Q: What does SevenNet-l3i5 (machine-learned potential) give for orthorhombic Tl2OsCl3Br3 (Fmm2, No. 42) (+3.6% biaxial strain parallel to (001))?
A: The mean atomic volume is 31 Å³ per atom.